Crystal & Case & Functional & Remark & Result \\
\hline
diamond cubic Si & substitutional aluminum neighboring the chromium interstitial (Al_Si–Cr_i), charge 0, spin 5/2, about C3v symmetry, nucleus: Si with 3 Si at 2.34 to 2.39 Å, 1 Al at 2.48 Å and 1 Cr at 2.73 Å, 2.73 Å from the atom with the most spin, mean of 3 alike & HSE06 & - & net unpaired spin inside the atomic Voronoi polyhedron 0.054 electrons; net s-electron spin within the atom's projector augmented-wave sphere -0.001 electrons; local p-channel spin population (PAW-sphere projection) 0.007 electrons; Nd↑ − Nd↓ in the atom's PAW sphere 0.004 electrons \\
4H-SiC & fluorine atom occupying a carbon lattice site neighboring the oxygen interstitial (F_C–O_i), 4H polytype, charge 0, spin 1/2, on the quasi-cubic site of C, about Cs symmetry, nucleus: Si with 4 C at 1.88 to 1.89 Å, 2.91 Å from the atom with the most spin, mean of 2 alike & DD-PBE0 on HSE06 geometries & probably depends on the cell's size & net unpaired spin inside the atomic Voronoi polyhedron 0.003 electrons \\